First-principles data

magnesium mercury zinc telluride (MgHg2Zn2Te5) in I-4m2; r2SCAN; frequency of the lowest Γ-point optical mode (negative values denote imaginary frequencies): 16.70 1/cm
LaTeO in I4/mmm; r2SCAN; frequency of the lowest Γ-point optical mode (negative values denote imaginary frequencies): 48.34 1/cm; lattice thermal conductivity at 300 K, averaged over x, y and z: 5.864 W/(m K); lattice thermal conductivity perpendicular to the c axis at 300 K: 7.652 W/(m K); c-axis phonon thermal conductivity κph at T = 300 K: 2.286 W/(m K); κl,avg (300 K, no isotope scattering): 5.964 W/(m K)